| crystal | case | theory | isotropic ¹⁴N hyperfine coupling a [MHz] | axial ¹⁴N hyperfine coupling b (A∥ = a + 2b) [MHz] | quadrupole coupling eQVzz/h of ¹⁴N [MHz] | field-gradient asymmetry η | net spin on the atom (in its Voronoi cell) [electrons] | net s spin on the atom (in its PAW sphere) [electrons] |
|---|---|---|---|---|---|---|---|---|
| AlN | defect pair of a vacancy on the Al sublattice and a S atom occupying a N lattice site, charge -1, spin 1/2, about C1 symmetry, nucleus: N with 3 Al at 1.87 to 1.89 Å, with the most spin | HSE06 | 30.4 | 37.6 | 5.40 | 0.04 | 0.823 | 0.021 |